Simulation summary

1. Sc3SiN (P4/mbm): GGA-PBEsol lowest q = 0 optical phonon frequency ν_opt (minus sign if imaginary) 89.83 1/cm
2. CaB2H8 (P42/m): LDA calculated width of the largest electronic gap close to EF 4.741 eV, calculated occupied-unoccupied gap 4.741 eV